First-principles data

potassium silver trifluoride(100) [Pnma], 12.3 Å film | AM05 (remark: doubtful: it includes the strain energy of another functional's geometry) | specific surface energy 0.25 J/m2
HfTiCu<sub>3</sub>(100) [P4/nmm], 7.9 Å film | DFT-HSE06 (remark: doubtful: it includes the strain energy of another functional's geometry) | specific surface energy 2.10 J/m2
Au<sub>3</sub>InAl(001) [P2<sub>1</sub>/m], 16.1 Å film | DFT-PBEsol | specific surface energy 0.74 J/m2
ordered In<sub>0.8</sub>Al<sub>0.2</sub>P<sub>0.4</sub>Sb<sub>0.6</sub>(010) [Imm2], 4.4 Å film | WC (remark: doubtful: it includes the strain energy of another functional's geometry) | specific surface energy 0.47 J/m2
La<sub>5</sub>YAg<sub>4</sub>(110) [P4/mmm], 10.6 Å film | HISS (remark: doubtful: it includes the strain energy of another functional's geometry) | specific surface energy 0.82 J/m2
Sr<sub>3</sub>Al<sub>2</sub>Si<sub>2</sub>(010) [Immm], 4.8 Å film | PET-OMat-S (machine-learned potential) | specific surface energy 0.55 J/m2
Sc6PtSe5 [C2/m], (010) surface, 11.5 Å film | DFT-HSE06 (remark: doubtful: it includes the strain energy of another functional's geometry) | specific surface energy 0.76 J/m2
hexagonal tantalum diboride(10-11), 8.3 Å film | PET-OMat-S (machine-learned potential) | specific surface energy 1.66 J/m2
CuSn2 [Pnma], (100) surface, 10.7 Å film | DFT-r2SCAN | specific surface energy 0.56 J/m2
SrAu2SnSe4 [I222], (010) surface, 11.8 Å film | SOGGA (remark: doubtful: it includes the strain energy of another functional's geometry) | specific surface energy 0.37 J/m2
barium zinc oxide(100) [Pna2<sub>1</sub>], 15.8 Å film | SevenNet-l3i5 (machine-learned potential) | specific surface energy 0.24 J/m2
tin(IV) oxide(001) [Pnma], 11.3 Å film | DFT-HSE06 | specific surface energy 0.79 J/m2
Ag7Cu3 [P4mm], (110) surface, 4.0 Å film | DFT (LDA) (remark: doubtful: it includes the strain energy of another functional's geometry) | specific surface energy 1.42 J/m2
Ca<sub>6</sub>Pd<sub>2</sub>Ge(10-10) [P-62m], 13.4 Å film | DFT-PBEsol | specific surface energy 0.60 J/m2
Sc3Ir2In3 [P-62m], (10-10) surface, 19.2 Å film | DFT-HSE06 (remark: doubtful: it includes the strain energy of another functional's geometry) | specific surface energy 1.64 J/m2
BaAg2Al2 [P4/nmm], (100) surface, 6.9 Å film | r²SCAN+SOC (remark: doubtful: it includes the strain energy of another functional's geometry) | specific surface energy 0.75 J/m2
Zr2ZnSi [Amm2], (010) surface, 3.8 Å film | DFT-PBEsol | specific surface energy 2.17 J/m2
aluminum orthoarsenate(100) [Cmmm], 15.0 Å film | HSE12 (remark: doubtful: it includes the strain energy of another functional's geometry) | specific surface energy 2.83 J/m2
Na<sub>6</sub>OTe<sub>2</sub>(10-10) [P-3m1], 17.6 Å film | DFT-HSE06 | specific surface energy 0.38 J/m2
HfTi<sub>2</sub>Si<sub>2</sub>(101) [P4/mbm], 7.5 Å film | DFT-HSE06 (remark: doubtful: it includes the strain energy of another functional's geometry) | specific surface energy 2.52 J/m2
La<sub>3</sub>CuO<sub>6</sub>(110) [P2/m], 12.6 Å film | DFT-HSE06 | specific surface energy 0.71 J/m2
ScAlN2 [P3m1], (11-20) surface, 8.3 Å film | optB88-vdW (remark: doubtful: it includes the strain energy of another functional's geometry) | specific surface energy 1.81 J/m2
SrAuAs(110) [I4<sub>1</sub>md], 6.2 Å film | DFT-HSE06 (remark: doubtful: it includes the strain energy of another functional's geometry) | specific surface energy 0.57 J/m2
NiSbAs(110) [Pmn2<sub>1</sub>], 8.9 Å film | DFT-r2SCAN | specific surface energy 0.64 J/m2
TiVWMn [F-43m], (110) surface, 4.2 Å film | DFT-r2SCAN | specific surface energy 2.70 J/m2
Ba<sub>2</sub>Sn<sub>3</sub>O<sub>8</sub>(110) [C2/m], 11.4 Å film | HSE12 (remark: doubtful: it includes the strain energy of another functional's geometry) | specific surface energy 0.83 J/m2
IrCo(10-11) [P-3m1], 4.4 Å film | PET-OMat-S (machine-learned potential) | specific surface energy 2.72 J/m2
Co2AgCu [R-3m], (11-20) surface, 7.7 Å film | EAM (force field) | specific surface energy 1.50 J/m2
RaCd<sub>2</sub>P<sub>2</sub>(11-20) [P-3m1], 6.6 Å film | DFT-r2SCAN | specific surface energy 0.63 J/m2
Pt<sub>7</sub>Sn<sub>3</sub>(110) [C2/m], 7.6 Å film | DFT-HSE06 (remark: doubtful: it includes the strain energy of another functional's geometry) | specific surface energy 1.53 J/m2
Si<sub>4</sub>CGe<sub>3</sub>(11-20) [P3m1], 7.4 Å film | DFT-r2SCAN | specific surface energy 0.65 J/m2
Cs<sub>3</sub>F<sub>2</sub>Cl(11-20) [P-3m1], 11.0 Å film | DFT (LDA) (remark: doubtful: it includes the strain energy of another functional's geometry) | specific surface energy 0.28 J/m2